- tetragonal GaMg2LaSi (I4mm, no. 107): r2SCAN ratio of absorption cross-section to particle volume for a small sphere suspended in water at wavelengths of 400 to 700 nm 15 μm²/μm³, ratio of absorption cross-section to particle volume for a small sphere suspended in water at wavelengths of 700 to 1350 nm 6.6 μm²/μm³
- tetragonal In2Mg2Ba (I4/mmm, no. 139): r2SCAN ratio of absorption cross-section to particle volume for a small sphere suspended in water at wavelengths of 400 to 700 nm 20 μm²/μm³, ratio of absorption cross-section to particle volume for a small sphere suspended in water at wavelengths of 700 to 1350 nm 6.7 μm²/μm³
- orthorhombic Hf6C4P (Cmcm, no. 63): r2SCAN ratio of absorption cross-section to particle volume for a small sphere suspended in water at wavelengths of 400 to 700 nm 14 μm²/μm³, ratio of absorption cross-section to particle volume for a small sphere suspended in water at wavelengths of 700 to 1350 nm 6.6 μm²/μm³
- cubic GaRhNiMn (F-43m, no. 216): r2SCAN ratio of absorption cross-section to particle volume for a small sphere suspended in water at wavelengths of 400 to 700 nm 18 μm²/μm³, ratio of absorption cross-section to particle volume for a small sphere suspended in water at wavelengths of 700 to 1350 nm 7.6 μm²/μm³
- orthorhombic GaCu2Zr2 (Immm, no. 71): r2SCAN ratio of absorption cross-section to particle volume for a small sphere suspended in water at wavelengths of 400 to 700 nm 22 μm²/μm³, ratio of absorption cross-section to particle volume for a small sphere suspended in water at wavelengths of 700 to 1350 nm 4.9 μm²/μm³
- tetragonal AuIr3La2Ge4 (P-4m2, no. 115): r2SCAN ratio of absorption cross-section to particle volume for a small sphere suspended in water at wavelengths of 400 to 700 nm 20 μm²/μm³, ratio of absorption cross-section to particle volume for a small sphere suspended in water at wavelengths of 700 to 1350 nm 6.4 μm²/μm³
- ScMn6Ge6 (P6/mmm): r2SCAN ratio of absorption cross-section to particle volume for a small sphere suspended in water at wavelengths of 400 to 700 nm 12 μm²/μm³, ratio of absorption cross-section to particle volume for a small sphere suspended in water at wavelengths of 700 to 1350 nm 4.0 μm²/μm³
- orthorhombic Mo6WV (Cmmm, no. 65): r2SCAN ratio of absorption cross-section to particle volume for a small sphere suspended in water at wavelengths of 400 to 700 nm 9.6 μm²/μm³, ratio of absorption cross-section to particle volume for a small sphere suspended in water at wavelengths of 700 to 1350 nm 4.0 μm²/μm³
- orthorhombic AuSr2Si3 (Fmmm, no. 69): r2SCAN ratio of absorption cross-section to particle volume for a small sphere suspended in water at wavelengths of 400 to 700 nm 10 μm²/μm³, ratio of absorption cross-section to particle volume for a small sphere suspended in water at wavelengths of 700 to 1350 nm 6.3 μm²/μm³
- Ca2Pd3Sb (R-3m): r2SCAN ratio of absorption cross-section to particle volume for a small sphere suspended in water at wavelengths of 400 to 700 nm 29 μm²/μm³, ratio of absorption cross-section to particle volume for a small sphere suspended in water at wavelengths of 700 to 1350 nm 6.6 μm²/μm³
- trigonal Rh12Sc2Si7 (P-3, no. 147): r2SCAN ratio of absorption cross-section to particle volume for a small sphere suspended in water at wavelengths of 400 to 700 nm 17 μm²/μm³, ratio of absorption cross-section to particle volume for a small sphere suspended in water at wavelengths of 700 to 1350 nm 4.1 μm²/μm³
- tetragonal Rh2CaAs2 (P4/nmm, no. 129): r2SCAN ratio of absorption cross-section to particle volume for a small sphere suspended in water at wavelengths of 400 to 700 nm 25 μm²/μm³, ratio of absorption cross-section to particle volume for a small sphere suspended in water at wavelengths of 700 to 1350 nm 6.1 μm²/μm³